First-principles data

Calculations on CHCHCHC(CH)CHC* dissociation to CCHCHC(CH)CHC* + H* at the (0001) surface of ruthenium with r2SCAN+rVV10//rev-vdW-DF2 (remark: not checked against measurements) yield a reaction energy (each species adsorbed separately) of -0.38 eV.

Calculations on CH(ads) → C(ads) + H(ads) on Rh(211) with optB88-vdW//rev-vdW-DF2 (remark: not checked against measurements) yield a reaction energy (each species adsorbed separately) of -0.09 eV.

With optB88-vdW//rev-vdW-DF2, we obtain for transfer of the CH3C(CH2)(CH3)N ligand from adsorbed Mo(CH3C(CH2)(CH3)N) to the Mo(110) surface, giving Mo* and CH3C(CH2)(CH3)N* (remark: this method puts whole depositions too far uphill) a reaction energy (each species adsorbed separately) of -0.21 eV.

Calculations on the etch step (*O)SnF3 + HF(g) + H2O(g) → *OH + H2O(g) + SnF4(g) (HF breaking the last Sn-O back bond, with H2O as the proton's relay; once the site has reacted with 2 HF; Sn in place of the reacting Si atom; the site also has a dative bond to *OH) on OH-terminated SiO2(101) (α-cristobalite, single silanols, 4.9 OH nm⁻²) (supercell cross-section 1.63 nm²) with HSE06-D3(BJ)//r2SCAN+rVV10 with a ωB97M-V cluster correction (remark: not checked against measurements; other bonds change too) yield a reaction energy (from the separated reactants to the separated products) of 1.22 eV and a reaction energy (from the separated reactants to the adsorbed products, before desorption) of -0.96 eV.

Calculations on the elementary step CH3NH* + * → CH3* + NH* on Si-terminated CoSi2(111) with r2SCAN+rVV10//rev-vdW-DF2 (remark: not checked against measurements) yield a reaction energy (each species adsorbed separately) of 0.53 eV.

With r2SCAN+rVV10, we obtain for the reaction O-H* + SiCl4 → O-SiCl3* + HCl (first ligand exchange) on monoclinic HfO2(-111) with hydroxyl coverages of 2.3 OH/nm² (terminal) and 2.3 OH/nm² (bridging) (periodic surface cell, 1.31 nm²) (remark: not checked against measurements) a reaction energy (from the separated reactants to the separated products) of -1.31 eV, a reaction energy (from the separated reactants to the adsorbed products, before desorption) of -1.66 eV and a desorption energy of the gaseous product of 0.35 eV.

Calculations on the reaction N-H* + MoCl5 → N-MoCl4* + HCl at a full inhibitor layer of butylamine (bound by BuNH2 → C4H11N*; 1.7 per nm²), less one molecule per cell, on a-Si3N4 with an areal density of 4.3 per nm² for NH2 and 4.3 per nm² for NH (simulation cell cross-section 1.16 nm²) with optB88-vdW//r2SCAN+rVV10 (remark: not checked against measurements; its edge-sharing tetrahedra may be unusually reactive; one patch of a glass that a learned potential made; the separated products may be too high; the slab has a lower form) yield a reaction energy (from the separated reactants to the separated products) of -0.94 eV.

Calculations on the reaction Hf(NO3)4 → HfN4O12* (with its ring open) at a full inhibitor layer of bis(dimethylamino)dimethylsilane (bound by SiMe2(NMe2)2 → SiC4H12N* + C2H6N*; 1.3 per nm²) on clean (110) facet of W (simulation cell cross-section 1.48 nm²) with rev-vdW-DF2//r2SCAN+rVV10 (remark: not checked against measurements; a product has no bond to the surface, and might desorb; other bonds change too) yield a reaction energy (from the separated reactants to the adsorbed products) of -9.56 eV.

Calculations on the decomposition of SiH2* into SiH* and H* over Si/Ti-terminated TiSi2(131) in the C54 phase (lattice constants ordered a < b < c) with optB88-vdW//rev-vdW-DF2 (remark: not checked against measurements) yield a reaction energy (each species adsorbed separately) of 0.03 eV.

Calculations on the reaction CH3CH(CH3)CH3* → CH3C(CH3)CH3* + H* on Al-terminated RuAl(100) with RPBE//rev-vdW-DF2 (remark: not checked against measurements) yield a reaction energy (each species adsorbed separately) of 0.42 eV.

Calculations on the reaction MoCl4* + H* → MoCl3* + HCl* on Si-terminated tetragonal MoSi2(112) with optB88-vdW//rev-vdW-DF2 (remark: this method puts whole depositions too far uphill) yield a reaction energy (each species adsorbed separately) of -0.19 eV.

Calculations on the reaction Si-N + H2O → Si-OH + H-N of one molecule with one Si-N bond in amorphous Si4O5N2 network (averaged over 3 representative bonds) with rev-vdW-DF2 on r2SCAN+rVV10 geometries (remark: the same calculation in r2SCAN+rVV10 missed its lab check on reaction energies; a learned potential made the glass; at some sites the attacked bond doesn't fully break) yield a reaction energy (from the free gas and the empty glass, negative if favourable) of 0.57 eV.

With optB88-vdW//rev-vdW-DF2, we obtain for BH(a) → B(a) + H(a) on the Ir(211) surface predosed with fluorine to a coverage of 14.6 atoms/nm² (cell cross-section 1.09 nm^2) (remark: not checked against measurements; the layer rearranges into a higher form than its reference, and a lower one may exist; an adsorbed state may be short-lived; the layer has a lower arrangement that the search missed; the products may have a lower form, or attract) a reaction energy (each species adsorbed separately) of 1.15 eV.

Calculations on SiI2OC(CH3)(CHC(CH3)(O))* → SiIOC(CH3)(CHC(CH3)(O))* + I* on Si-terminated NiSi2(111) with RPBE//rev-vdW-DF2 (remark: not checked against measurements) yield a reaction energy (each species adsorbed separately) of -0.28 eV.

With r2SCAN+rVV10, we obtain for the reaction C2H3O2* + H2O → AcOH + OH* at a full inhibitor layer of acetic acid (bound by AcOH → C2H3O2* + ½ H2; 5.6 per nm²) on clean TiN(100) surface (simulation cell cross-section 1.78 nm²) (remark: this method missed its lab check on layers' densities and losses) a reaction energy (from the separated reactants to the adsorbed products) of 0.47 eV, a reaction energy (from the separated reactants to the separated products) of 1.49 eV and a desorption energy of the gaseous product of 1.02 eV.

Calculations on the reaction Mo(NtBu)2(NMe2)2 → Mo(NtBu)2(NMe2)* + NMe2* (Mo(NtBu)2(NMe2)2 = bis(tert-butylimido)bis(dimethylamido)molybdenum) on clean (111) facet of Cu (simulation cell cross-section 1.48 nm²) with rev-vdW-DF2//r2SCAN+rVV10 (remark: not checked against measurements) yield a reaction energy (from the separated reactants to the adsorbed products, with the surface annealed) of -1.52 eV.